Simulation summary

Formula	Space group	System	Theory	Remark	Result
bare Ru(0001)	-	gain peak (mostly the antisymmetric C-H stretch of CH3 bonded to C) in the infrared difference spectrum (after less before, reacting groups only, field normal to the surface, 20 cm-1 line width) of the step Cu(acac)2 → Cu(acac)* + acac*, 1.0 nm² cell	r²SCAN+rVV10	such values missed their lab check in r2SCAN+rVV10; the product may have lower forms	ω_harm 3049 cm-1
GaN	-	Beᵢ-In(Ga) associate, charge +2, Cs symmetry, local vibrational mode: the 2nd highest of 5	RPBE at r²SCAN's lattice	-	harmonic vibrational wavenumber 828 cm-1
α-cristobalite SiO2(101) with 4.9 single silanols per nm²	-	band of the symmetric N-H stretch of NH2 bonded to Hf (one mode per cell) at the reacting site after the step O-HfI3* + NH3 → O-HfI2(NH2)* + HI (earlier: HfI4 binds at O-H and loses I as HI), 1.6 nm² cell	rev-vdW-DF2	such values missed their lab check in r2SCAN+rVV10; the product may have lower forms	ω_harm 3372 cm-1
ferroelectric orthorhombic HfO₂	-	Si(Hf)-C(O) associate, charge +4, at a 4-fold site of O, C1 symmetry, local vibrational mode: the 2nd highest of 5, mainly a stretch of O-C	DFT-r2SCAN	its lab check passed, but had no case like this	harmonic vibrational wavenumber 1403 cm-1; ω_harm (¹²C → ¹³C at the defect's C) 1367 cm-1; harmonic vibrational frequency with ¹⁸O substituted for ¹⁶O at an O site 1.28 Å from the defect C atom 1378 cm-1
Ge(100)-(2×1), with one H on each dimer atom	-	band of the rock of CH3 bonded to C (mixed with the skeletal bend at N bonded to two C and Hf; skeletal bend at Hf bonded to Ge and three N; the 3rd highest in wavenumber of 3 such; 2 modes per cell) at the reacting site after the step Ge-H* + Hf(NEtMe)4 → Ge-Hf(NEtMe)3* + HNEtMe, 1.3 nm² cell	rev-vdW-DF2	the product may have lower forms	intensity-weighted mean harmonic frequency 432 cm-1
hydroxylated h-La₂O₃(0001) (10.0 OH nm⁻²)	-	band of the Mo-O stretch of OH bonded to two La and Mo (one mode per cell) at the reacting site after the step O-H* + MoO2Cl2 → O-MoO2Cl* + HCl, in-plane cell area of 1.2 nm²	DFT-PBEsol	such values missed their lab check in r2SCAN+rVV10; one of several forms of this termination; the product may have lower forms	ω_harm 518 cm-1
Si(001)-(2×1):H surface (termination intact outside the sites involved)	-	band of the twist of GeH2 bonded to Ge and Si (mixed with the wag of GeH2 bonded to Ge and Si; one mode per cell) at the reacting site after the step Ge2H6(g) → Ge2H5* + H* (at the two atoms of one dimer (bare Si and bare Si)), in-plane cell area of 2.4 nm²	rev-vdW-DF2	the product may have lower forms	ω_harm 623 cm-1
amorphous InGaZnO₄ with 6.9 OH/nm²	-	band of the Si-H stretch of SiH2 bonded to two O (2 modes per cell) at the reacting site after the step O-SiH2(NHtBu)* + H2O → O-SiH2(OH)* + tBuNH2 (earlier: SiH2(NHtBu)2 binds at O-H and loses NHtBu as tBuNH2), in-plane cell area of 1.2 nm²	DFT-PBEsol	such values missed their lab check in r2SCAN+rVV10; one small patch, and a learned potential made the glass; the product may have lower forms	intensity-weighted mean harmonic frequency 2156 cm-1
β-Si₃N₄(0001) functionalized with NH₂ at 6.0/nm² and NH at 6.0/nm²	-	band of the N-H stretch of weakly hydrogen-bonded NH bonded to two Si (the lower in wavenumber of 2 such; one mode per cell) at the reacting site before the step N-HfCl3* + NH3 → N-HfCl2(NH2)* + HCl (earlier: HfCl4 binds at N-H and loses Cl as HCl), in-plane cell area of 1.5 nm²	DFT-PBEsol	such values missed their lab check in r2SCAN+rVV10	ω_harm 3158 cm-1
zinc-blende Si₀.₅Ge₀.₅	-	Fᵢ-P(Si) associate, an ordered alloy, charge 0, Cs symmetry, local vibrational mode: the 2nd highest of 7, mostly of atoms other than the defect's F and P	HSE06 at r²SCAN's lattice	-	harmonic vibrational frequency (64-site supercell, single k-point) 436 cm-1
4H-SiC	P63mc	F on C's site next to Mg on Si's site, 4H polytype, charge +1, Cs symmetry, local vibrational mode: the only one, mostly of atoms other than the defect's Mg and F	DFT-r2SCAN	may depend on the cell's size and k-points; may lie within the host's longitudinal optical band	harmonic vibrational wavenumber 973 cm-1
bare Mo(110)	-	band of the bend of CH bonded to two C and Ru (mixed with the C-C stretch of CH bonded to two C and Ru; the 4th highest in wavenumber of 6 such; 2 modes per cell) at the reacting site after the step RuCp2 → Ru(C5H5)* + C5H5*, 1.1 nm² cell	r²SCAN+rVV10	such values missed their lab check in r2SCAN+rVV10; the product may have lower forms	intensity-weighted mean harmonic frequency 1019 cm-1; harmonic frequency of the deuterated isotopologue (D replacing H) 778 cm-1